Computed values

tetragonal AgGaS$_2$
functional: r2SCAN+rVV10
net magnetic moment μ: 0.0 μ_B/atom

Cs$_6$BaCl$_8$ in Fm$\bar{3}$m, (110) slab
functional: r²SCAN
E$_{surf}$: 0.2 J m-2

AlB2-type YSi$_2$
functional: r2SCAN+rVV10
calculated bandgap: 0.0 eV
measured: YSi2 (phase not stated): band gap = 0 eV (metallic, no gap)

Nb4CoSi in P4/mcc
functional: GGA-PBEsol
mass density: 8.14 g/cm³
formation energy with respect to competing phases: 28 meV atom⁻¹
D(E$_F$): 0.95 per eV per atom